Computed values

La16Fe4Al9 (No. 38) | GGA-PBE | mean atomic volume: 26.6 Å³ per atom